First-principles data

PET-OMat-S (machine-learned potential) run on TiRuCoGe (F-43m) finished: lowest ω_opt(Γ) (< 0 if imaginary) = 192.0 1/cm